{"compound": "Co2AlGe2", "space_group": "P-3m1", "system": "+2% biaxial strain in the (0001) plane, other dimensions held", "method": "DFT (LDA)", "density of states within about 0.2 eV of the Fermi level [states/eV per atom]": 0.363, "energy relative to the unstrained cell [meV/atom]": 10.87, "mean in-plane stress, positive in tension [GPa]": 6.291}
{"compound": "BiY6O12", "space_group": "No. 148", "method": "HSE12s", "density of states within about 0.4 eV of the Fermi level [states/eV per atom]": 0.470}
{"compound": "MgHfO3", "space_group": "Cmcm", "method": "DD-r²SCANH", "calculated band gap [eV]": 6.22}
{"compound": "SrHfO3 (strontium hafnium oxide)", "space_group": "No. 63", "system": "(001) in-plane biaxial strain of +2%", "method": "HSE06+BSE", "binding energy of the lowest direct exciton [eV]": 0.578, "refractive index at 589 nm with excitons": 2.112}